DFT results

amorphous InGaZnO4 (cooled at 270 K/ps), O atom (bonded to 2 In and 2 Zn; 3.55 Å from the defect) at interstitial H (charge -1; as a hydroxyl; nearest metals Zn at 2.6 Å, In at 2.6 Å, In at 2.7 Å, Ga at 3.0 Å and In at 3.4 Å) | DFT (r2SCAN) (remark: not checked against measurements; a learned potential made the glass; metals trap two of the electrons, and in HSE06 such forms are almost never as stable as charge +1; without the cell's charged background, about 0.2 eV higher per unit of positive charge; with the core hole its sign may differ) | initial-state ΔBE(O 1s) vs. the O mean in the defect-free film: -0.06 eV | initial-state chemical shift of the O 1s XPS binding energy from the same atom's defect-free value: 0.20 eV
methylated amorphous SiO2 (a model of SiOCH), with 2.8 Si-CH3 and 1.4 OH per nm², carrying the product of O-H* + Ru(EtCp)2 → O-Ru(EtCp)* + EtCpH, reaction Ru(EtCp)* + H2 → RuH* + EtCpH, 10 Pa gas pressure, 1.45 nm² cell | transition-state theory on ωB97M-V//r²SCAN+rVV10 (remark: not checked against measurements; a lower path may exist; a spin crossing wasn't calculated; one patch of a glass that a learned potential made; the precursor's own reaction is doubtful; the product can fall back, so it assumes a further step that takes 1 s; the slab may have a lower form) | log10 of the net rate per site in s⁻¹ at 150 °C, ignoring competing reactions: -27.9 | log10 of the net rate per site in s⁻¹ at 250 °C, ignoring competing reactions: -20.9 | log10 of the net rate per site in s⁻¹ at 350 °C, ignoring competing reactions: -16.2 | log10 of the net rate per site in s⁻¹ at 450 °C, ignoring competing reactions: -12.8